Cl diffusion along the Σ7 (111) twist grain boundary in fcc Cu by GGA-PBEsol (remark: the same calculation in r2SCAN missed its lab check) -> migration barrier of the pair of substitutional Cl and a vacancy on Cu sites (along [3-2-1]) 1.27 eV, migration barrier of the pair of substitutional Cl and a vacancy on Cu sites (along [14-5]) 1.27 eV, migration barrier of the Cl interstitial or interstitialcy (along [3-2-1]) 0.64 eV, migration barrier of the Cl interstitial or interstitialcy (along [14-5]) 0.64 eV